Task: estimate the r2SCAN meta-GGA result for Ti2WCo (P4/mmm).
Answer: avg. Bader charge (Ti) 1.23 e, avg. Bader charge (W) -1.25 e and avg. Bader charge (Co) -1.22 e

Task: estimate the r2SCAN meta-GGA result for D03 Fe₃Ga.
Answer: unscreened Drude plasma energy 6.48 eV, energy of the lowest-lying plasmon 16.26 eV, −Re(ε)/Im(ε) at a wavelength of 633 nm 0.16, solar-weighted absorptance of an optically thick sample 38 %, fraction of daylight transmitted by a 10-nm-thick film 26 % and average interband ε₂ between 800 and 2500 nm 15

Q: What does r2SCAN meta-GGA give for monoclinic AgGeNbO₅ (No. 15)?
A: The mh* (18° from a*) is 3.8 mₑ, the m*h,b is 6.0 mₑ and the hole band mass in a direction inclined at 18° to [001] is 7.2 mₑ.

Q: What does r2SCAN meta-GGA give for tetragonal CaZnIn₅ (No. 123)?
A: The calculated band gap is 0.0 eV.

Q: What does r²SCAN+rVV10 give for monoclinic Y₄Bi₂AsSe (No. 10)?
A: The centre of gravity of the occupied As 4s states with respect to the Fermi energy is -11.28 eV, the 4p orbital population per As atom (occupied states) is 4.0, the centre of gravity of the occupied As 4p states with respect to the Fermi energy is -3.26 eV, the 4p orbital population per Se atom (occupied states) is 4.7 and the centre of gravity of the occupied Se 4p states with respect to the Fermi energy is -4.93 eV.

Q: What does r2SCAN meta-GGA give for trigonal YPdPtIn (No. 164)?
A: The ρλ along the worst axis is 22.2 ×10⁻¹⁶ Ω m².

Q: What does r2SCAN meta-GGA give for Ca3C3Te (P-6m2)?
A: The EFG tensor eigenvalue Vzz for Te is 11.9 ×10²¹ V/m² and the EFG asymmetry (Te) is 0.00.

Q: What does HSE06 hybrid DFT give for monoclinic Na₂Mn₂(C₂O₄)(SO₃)₂·2H₂O (No. 15)?
A: The calculated band gap is 3.7 eV.

Task: estimate the r2SCAN meta-GGA result for perovskite-type GdRh₃B.
Answer: unscreened plasma frequency 3.53 eV, root mean square (RMS) electron velocity on the Fermi surface 3.99 ×10⁵ m/s, λ × ρ0 18.4 ×10⁻¹⁶ Ω m² and spin polarisation of the current 31 %

Task: estimate the r²SCAN + spin-orbit coupling result for triclinic CaCr₂F₁₂ (No. 2).
Answer: Cr orbital magnetic moment (spin quantization axis along [1 −0.17 −0.09]) -0.007 μ_B and orbital magnetic moment of chromium with spins along [2 3̄ 3] -0.033 μ_B

Q: What does r2SCAN meta-GGA give for Sc2Cr2C3 (C2/m)?
A: The incompressibility K is 170 GPa.

Q: What does r2SCAN meta-GGA give for Ca3NiSn4 (Pmmn)?
A: The average interband ε₂ between 800 and 2500 nm is 33.